Compound & Symmetry & System & Theory & Remark & Result \\
\hline
4H-silicon carbide & - & $\mathrm{Pt_{i}}$, neutral defect in the 4H polytype & DFT-HSE06 & from a small supercell, whose images affect the defect strongly & d(Pt–C) for the 3rd nearest C atom 2.17 angstrom; spring constant for stretching between platinum and the 3rd closest carbon atom 9.2 eV/Å²; Pt–Si distance to the 2nd nearest Si atom 2.23 angstrom; Pt–Si stretching force constant for the 2nd nearest Si atom 14.3 eV/Å²; d(Pt–Si) for the 3rd nearest Si atom 2.27 angstrom; spring constant for stretching between platinum and the 3rd closest silicon atom 11.9 eV/Å² \\
bimolecular oxidative-addition reaction between RhCl(CO)(g) and SiHCl$_3$(g) producing RhH(SiCl$_3$)Cl(CO)(g) & - & - & CCSD(T)//ωB97X-D3(BJ) & the same calculation in ωB97M-V missed its lab check on activation energies; its basis overbinds saddles with such heavy atoms, so the barrier is probably too low & enthalpy of the transition state at 298 K relative to the separated reactants for step 2 of 2 on the triplet pathway 48.1 kJ mol⁻¹ \\
α-Al2O3 & R-3c & Ta on Al's site, charge -1, spin 3/2, about C3 symmetry, nucleus: Al with 6 O at 1.87 to 1.99 Å, 2.69 Å from the atom with the most spin & DD-PBE0 on HSE06 geometries & - & ²⁷Al quadrupolar coupling constant 1.91 MHz; site spin magnetisation (Voronoi-cell integration) 0.019 electrons \\
elementary step cyclo[CH$_2$CH$_2$CH$_2$CH$_2$CH$_2$]* → cyclo[CH$_2$CH$_2$CH$_2$CH$_2$CH]* + H* on the Pt(111) surface & - & - & RPBE//rev-vdW-DF2 & - & energy of the activated complex relative to the reactant in the gas phase 1.18 eV \\
the reaction AlH2(acac)* → AlH2* + acac* on Al-terminated NiAl(100) & - & acac: acetylacetonate & r²SCAN+rVV10//rev-vdW-DF2 & the same calculation in rev-vdW-DF2 missed its lab check; a bond is so stretched that an adsorbate may be little more than its pieces & activation energy (E$_a$) relative to the adsorbed reactant state 1.03 eV \\
outward H migration at the Ni-terminated (100) surface of Ni$_2$Si in its δ phase & - & lattice parameters ordered b < a < c, most weakly bound atom from the H adlayer of 9.6 atoms nm⁻² (5 per cell), remaining adatoms untouched on the surface, moving from its lowest-energy site at 2.15–4.3 Å depth to its lowest-energy site at 0–2.15 Å depth & RPBE on rescaled rev-vdW-DF2 geometries & not checked against measurements; not the effective barrier, as the route passes a lower minimum that would trap the atom & energy of the saddle point relative to the starting site, without zero-point energy 0.37 eV \\
monoclinic HfO2 & P21/c & Sr on Hf's site next to Zr on Hf's site, charge -1, spin 1/2, about C1 symmetry, nucleus: Hf with 7 O at 2.04 to 2.21 Å, 3.09 Å from the atom with the most spin & DD-PBE0 on HSE06 geometries & the isotropic part lacks core polarization & isotropic hyperfine coupling constant of ¹⁷⁷Hf -6.55 MHz; ¹⁷⁷Hf dipolar HFC A$_{dip}$ (A∥ = A$_{iso}$ + 2A_dip) -0.28 MHz \\
acetic acid adsorbed on hydroxylated monoclinic ZrO2(-111), with 2.3 terminal OH, 2.3 bridging OH and 2.3 H2O per nm² & - & coverage 0.75 per nm², reacted: split into C2H3O2 (on Zr) and H (on O), 1 O-H bond opened & ωB97M-V//r²SCAN+rVV10 & not checked against measurements; other products may be lower & E$_{ads}$ for reactive adsorption from the gas phase (negative if exothermic) -1.78 eV \\
amorphous In-Zn-O with In:Zn = 2:1 & - & mean spectrum of 8 random O atoms, undefected host, quenched structure no. 2, broadening width 1 eV, energies corrected to reproduce the experimental peak in ZnO & r²SCAN with a full core hole & not checked against measurements; a learned potential made the glass & peak absorption cross section at the oxygen K edge (1st peak out of 2) 0.96 Mb; O K-edge XANES peak height (absolute cross section, 2nd of 2 peaks) 0.66 Mb \\
reaction of Ga(CH$_3$)$_3$ with CH$_3$CH$_2$OH to form Ga(CH$_3$CH$_2$O)(CH$_3$)$_2$ and CH$_4$ in the gas phase & - & - & transition-state theory with Eckart tunneling on ωB97M-V//ωB97X-D3(BJ) & this method missed its lab check on rates & log₁₀[k$_∞$(100 °C)/(cm³ molec⁻¹ s⁻¹)] -19.0; log₁₀[k$_∞$(200 °C)/(cm³ molec⁻¹ s⁻¹)] -18.1; log₁₀[k$_∞$(300 °C)/(cm³ molec⁻¹ s⁻¹)] -17.5; log₁₀[k$_∞$(400 °C)/(cm³ molec⁻¹ s⁻¹)] -17.0 \\
wurtzite aluminum nitride & P6$_3$mc & $\mathrm{Zn_{Al}}$-$\mathrm{v_{N}}$ associate, total magnetic moment 1 μB for q = +1 and 0 μB for q = 0 & DFT-r2SCAN & such energies were too low in their lab check & vertical optical emission energy, conduction band to defect, charge +1 before capture 2.82 eV; vertical optical ionization energy, electron to the conduction band, initial charge state 0 4.90 eV; E$_{abs}$ for hole photoemission to the valence band from q = +1 (vertical) 2.08 eV \\
Tb-substituted polar orthorhombic HfO$_2$ with Tb on 12.5% of cation sites and 3.12% of the O sites vacant to compensate it & - & stress-free boundary conditions, one quasirandom Hf$_{28}$Tb$_4$O$_{62}$ simulation cell, whole-cell polarization switching that swaps polar and spacer layers & r²SCAN+rVV10 & - & average anion displacement during polarization switching, measured against the cations 0.481 angstrom; path-averaged Z* per anion -1.96 e \\
interface-adjacent H interstitial in the Al$_2$SiO$_5$/GaN(0001) heterostructure & - & 3.9 Å into GaN, measured from its Ga-face (0001) junction with Al$_2$SiO$_5$ (interface 1), N coordination 1 at defect charge +1, Ga coordination 3 at defect charge -1 & DFT-HSE06 & one site in one model & net spin moment, q = +1 0.00 μ_B; d(H–N), shortest bond of the H atom, q = +1 1.008 angstrom; IAO charge of the H atom, charge state +1 0.24 e \\
ordered Hf$_{0.5}$Zr$_{0.5}$O$_2$ & Pc & $\mathrm{Au_{Hf}}$, polar orthorhombic phase, Hf and Zr in alternate (001) planes, charge 0, spin 1/2, about C1 symmetry, nucleus: O with 2 Hf at 2.04 to 2.12 Å and 1 Zr at 2.16 Å, 2.52 Å from the atom with the most spin & r²SCAN on HSE06 geometries & in a test radical the isotropic part was over 25% off the all-electron value & ¹⁷O A$_{iso}$ -13.4 MHz; electron–nuclear dipolar coupling constant T for ¹⁷O (A∥ = A$_{iso}$ + 2T) -10.1 MHz \\
Zr (zirconium) & P6$_3$/mmc & $\mathrm{Nb_{Zr}}$ & optB86b-vdW on r²SCAN geometries & not checked against measurements & E$_{sol}$(Nb) vs. bulk Nb 0.63 eV \\
alpha-gallium(III) nitride & - & $\mathrm{Fe_{Ga}}$-$\mathrm{Be_{i}}$ associate, charge +1, Cs symmetry, local vibrational mode: the 3rd highest of 7, in a phonon gap & HSE06 at r²SCAN's lattice & its lab check passed, but had no case like this & harm. freq. 517 cm-1 \\
Co (cobalt) & Fm$\bar{3}$m & freestanding [111]-oriented nanowire, 0.83 nm in diameter,, 31 atoms per unit cell & DFT-PBEsol & - & proportion of bulk bonds up to 2.94 Å long missing from the unrelaxed as-cut structure 29 %; fraction of atoms with CN < CN_bulk in the ideal bulk-truncated structure 77 % \\
(010)-oriented monoclinic HfO$_2$ between (110)-oriented molybdenum electrodes with an additional 5.6 oxygen atoms per square nanometre & - & Hf atom (bonded to 5 O at 1.99 to 2.41 Å and 1 Mo at 3.44 Å; 2.0 Å from the defect's centre; 2.6 Å into the monoclinic HfO2(010) from the electrode's outer plane) at an O vacancy (1.7 Å into the monoclinic HfO2(010) from the electrode's outer plane) in a stack & DFT-r2SCAN & one small model of the interface & ground-state net Bader charge on the hafnium atom 2.35 e; increase in electron population on the core-hole atom from states within about 1 eV of the Fermi energy 0.58 \\
TiAl & P4/mmm & L10 structure, in shear on (111) along [11-2], other stresses relaxed & DFT-r2SCAN & run without spin, though a magnetic state lies lower at the highest stress & strain along the plane normal under 1.4% shear 0.1 %; strain along the plane normal under 3.5% shear 0.2 %; strain along the plane normal under 7% shear 0.4 %; strain along the plane normal under 10.5% shear 0.6 % \\
an O vacancy near the interface of Si2N2O on Si(001) & - & 4.0 Å into the amorphous Si2N2O from interface 1, at a site bonded to 2 Si & HISS & one site in one model; one charge is only metastable; the same calculation in HSE06 missed its lab check & +2/0 trap level above the silicon valence band edge -0.29 eV; +1/0 trap level above the silicon valence band edge -1.02 eV \\
gaseous RhCp(CO) & - & name: carbonyl(cyclopentadienyl)rhodium & G0W0@ωB97X-D3(BJ)//ωB97X-D3(BJ) & not checked against measurements; a ground state's spin is unsure & binding energy of the occupied level numbered 7 from the HOMO, degenerate sets counted once 13.8 eV; binding energy of the occupied level numbered 8 from the HOMO, degenerate sets counted once 14.3 eV; binding energy of the occupied level numbered 9 from the HOMO, degenerate sets counted once 15.1 eV; binding energy of the occupied level numbered 10 from the HOMO, degenerate sets counted once 17.8 eV; binding energy of the occupied level numbered 11 from the HOMO, degenerate sets counted once 18.2 eV; binding energy of the occupied level numbered 12 from the HOMO, degenerate sets counted once 18.2 eV \\
Ga3≡N• dangling bond near the SiO$_2$/polar GaN interfaces & - & 0.8 Å into the GaN from interface 2, the N face, (000-1), of GaN against SiO2, total charge 0, reaction: N-H + H′2 → N-H′ + HH′ & DFT-HSE06 & one path at one site in one model; not checked against measurements & E$_{IS}$ − [E(neutral passivated site) + E(H$_2$, gas)] 0.01 eV; energy of the activated complex (ref. charge-neutral passivated site alone and free H$_2$) 2.26 eV; final-state energy relative to the isolated neutral passivated site and gas-phase H$_2$ 0.01 eV \\
beta-Ga2O3 & C2/m & N on O's site next to Zn on Ga's site, charge 0, on the O site with 3 Ga at 1.84 to 1.94 Å and the Ga site with 4 O at 1.84 to 1.87 Å, atom: Ga with 3 O at 1.84 to 1.87 Å and 1 N at 1.93 Å, 1.9 Å from the defect & r²SCAN ΔSCF & such values missed their lab check, which had only other elements & Ga 2p core-level shift relative to the same site in the perfect crystal -0.06 eV; Ga 2p core-level binding energy shift relative to the average over Ga sites in the perfect crystal -0.01 eV; initial-state term of ΔE$_B$(Ga 2p) (defective minus perfect crystal, same site) 0.09 eV; final-state term of the Ga 2p CLS (referenced to the equivalent site in the defect-free bulk) -0.15 eV \\
tantalum atom replacing molybdenum in a free-standing 2H-MoS$_2$ monolayer & - & - & dielectric-dependent range-separated hybrid r²SCAN & a charge is only barely stable; such values missed their lab check & (+/0) CTL above the VBM 0.14 eV; (+/0) CTL below the CBM 2.61 eV; (+1/0) charge transition level relative to the vacuum level -6.52 eV \\
gaseous BH2(NH2) & - & name: aminoborane & binary-encounter-Bethe (BEB) theory on Hartree-Fock orbitals with an ωB97M-V threshold & this method missed its lab check & total electron-impact ionization cross section at the peak 5.07 Å² \\
Hf$_{0.5}$Zr$_{0.5}$O$_2$ + 6.25 at.% Ba (cation basis), orthorhombic Pbca, antipolar, with 3.12% of O sites empty to balance the dopant charge & - & in-plane cell vectors of the polar phase's (111) plane scaled by +2% biaxial strain, own orientation of lowest energy, one special quasi-random Hf$_{15}$Zr$_{15}$Ba$_2$O$_{62}$ cell & r²SCAN+rVV10 & not checked against measurements; the polar phase is strongly distorted & relative energy with respect to the ferroelectric Pca2_1 film -10.3 meV per formula unit \\
amorphous SiO2 with 4.1 OH per nm² & - & band of the Si-O stretch of OH bonded to Hf and Si (one mode per cell) at the reacting site before the step O-H* + O-HfBr3* → (O)2HfBr2* + HBr (earlier: HfBr4 binds at O-H and loses Br as HBr), 1.5 nm² cell & r²SCAN+rVV10 & not checked against measurements; one small patch, and a learned potential made the glass & IR intensity per cell from the dynamic dipole normal to the surface 14 km/mol \\
pristine (111) facet of Ir & - & ordered monolayer of the phosphonic acid C6H7O3P (R-PO(OH)2 → RPO3H* + ½ H2, R = phenyl), packing density 4.49 molecules/nm², 2 per supercell & rev-vdW-DF2 & - & average number of bonds between adsorbate and surface, N$_b$ 2 per molecule; average O–Ir bond length (molecule–surface) 2.17 angstrom \\
antimonselite (antimony triselenide) & - & $\mathrm{Cu_{Sb}}$, Wyckoff position 4c, coordinated by 5 Se at an average distance of 2.84 Å & DD-RSH-CAM & this charge state isn't settled & shortest Cu–Se bond length, q = -2 2.43 angstrom; Cu displacement from the ideal lattice site, charge state -2 0.91 angstrom; shortest Cu–Se bond length, q = -4 2.46 angstrom; Cu displacement from the ideal lattice site, charge state -4 0.63 angstrom \\
AlP (F-43m) with S on 6.25% of the P sites (1.5×10²¹ cm⁻³) & - & periodic array of neutral dopants, at the undoped r2SCAN lattice, no spin-orbit coupling & TASK on r²SCAN geometries & the same calculation in HSE06 missed its lab check & E$_F$ − E$_{VBM}$ 3.034 eV; electron optical effective mass 0.425 mₑ; unscreened plasma frequency 2.22 eV \\
Ni$_2$Al$_3$ & P$\bar{3}$m1 & vacancy-mediated germanium diffusion, starting from Ge_Ni + V_Ni, lowest-energy pair with Ge moved to the Al site & DFT-r2SCAN & not checked against measurements; the host rearranges differently round the pair and the lone vacancy & vacancy–solute binding energy, positive for attraction 0.24 eV \\
PtAl2 & Fm-3m & Nb migration by the vacancy mechanism, on Al's site, paired with a vacancy of Al & RPBE on r²SCAN geometries & not checked against measurements & vacancy–solute binding energy, positive for attraction 0.10 eV \\